## gas-phase dissociation AlBr3(SMe2) → AlBr3 + Me2S
r2SCAN-D4//ωB97X-D3(BJ) results
remark: not checked against measurements
bond dissociation energy at 0 K: 1.28 eV

## the gas-phase dissociation InH2Br → InHBr + H
B2GP-PLYP-D3(BJ)//ωB97X-D3(BJ) results
remark: not checked against measurements
bond dissociation energy at 0 K: 2.79 eV

## gas-phase dissociation SH(NEt2) → S(NEt2) + H
PBE0-D3(BJ)//ωB97X-D3(BJ) results
remark: not checked against measurements
bond dissociation energy at 0 K: 2.77 eV

## gas-phase dissociation AlCl3(NCMe) → AlCl3 + MeCN, NCMe: acetonitrile
B2GP-PLYP-D3(BJ)//ωB97X-D3(BJ) results
remark: not checked against measurements
bond dissociation energy at 0 K: 1.27 eV